PBE0-D3(BJ) on r²SCAN+rVV10 geometries gives one He atom in MgAl2O4 glass (min.-energy site, 1 cell, d(center–nearest atom) = 2.5 Å in pristine glass, min. contact d(He···Mg) = 2.51 Å) (remark: not checked against measurements; a learned potential made the glass) a solution energy (relative to the free gas, negative if bound) of 0.06 eV.